DFT results

Within HSE06 ΔSCF on r²SCAN geometries, As on Ga's site next to Cu on Ga's site in zinc-blende GaAs in F-43m (charge 0, atom: As with 1 Cu at 2.36 Å and 3 Ga at 2.41 to 2.42 Å, 2.4 Å from the defect) (remark: such values missed their lab check; one k-point can split like atoms by about 0.3 eV) is found to have a core-level As 3d binding-energy shift (relative to the perfect crystal) of -0.52 eV.